Within Stillinger-Weber (force field), ordered Cd0.2Hg0.4Zn0.4S (space group R3m) is found to have a volume per atom of 22.8 Å^3/atom.
ordered Cd0.5Hg0.25Zn0.25Se (space group Pm) was studied in Stillinger-Weber (force field), where its volume per atom equals 26.5 Å^3/atom.
Zn4PbSSe4 (space group I-4m2) was studied in GAM, where its reciprocal of the direction-averaged inverse hole effective mass equals 1.123 m₀.
FeTlF6 (space group R-3) was studied in MS0, where its volume per atom equals 14.2 Å^3/atom.